Computed values

Al4GeSb2Se [I-42m], on the lattice of Ga4GeSb2Se; HSE06 hybrid DFT; calculated band gap: 1.38 eV
full-Heusler Mn2VAl; r2SCAN meta-GGA (remark: doubtful); formation energy: -0.38 eV per atom
LiTaO2 [P3m1], P3m1 order with 38% unlike pairs; r2SCAN meta-GGA; formation energy: -2.31 eV per atom
Sr2Pt4AgSb3 [P-4m2], -1.5% uniaxial strain along [001]; GGA-PBEsol (remark: doubtful); density of states within about 0.2 eV of the Fermi level: 0.375 states/eV per atom
VW2 [I4/mmm]; LDA+SOC; density of states within about 0.2 eV of the Fermi level: 0.460 states/eV per atom
TaCoSi [Pnma]; PET-OMat-S (machine-learned potential); shear modulus (Hill average): 120.9 GPa; Young's modulus (Hill average): 307.2 GPa; Poisson's ratio (Hill average): 0.271; longitudinal speed of sound in a polycrystal: 5.877 km/s; transverse speed of sound in a polycrystal: 3.295 km/s; elastic Debye temperature: 460.6 K
Cu2CoI4 [Fmm2], +0.75% biaxial strain in the (001) plane; GGA-PBEsol; magnetic moment: 0.00 μB per atom
NiAs-type NbS; BLYP; density of states within about 0.2 eV of the Fermi level: 0.767 states/eV per atom; mean Fermi velocity: 4.656 10⁵ m/s
MgCd2F6 [P-31m]; GGA-PBEsol; bulk modulus: 86 GPa
Y6N5F [C2/m], +2% biaxial strain in the (001) plane; rMS-RPBEl; density of states within about 0.4 eV of the Fermi level: 0.211 states/eV per atom
La5Ga4 [C2/m]; HISS; density of states within about 0.2 eV of the Fermi level: 0.557 states/eV per atom
LaCoAl4 [Cmcm]; GGA-PBEsol; lattice constant a: 4.107 Å; lattice constant b: 15.90 Å; lattice constant c: 6.608 Å; density: 4.706 g/cm³; mean distance to the nearest neighbour: 2.573 Å; vs measured: LaCoAl4 (orthorhombic, Pmma): density 4.61 g/cm³